LDA run on Heusler SnFe2Ti (space group Fm-3m, #225) finished: calculated band gap = 0.00 eV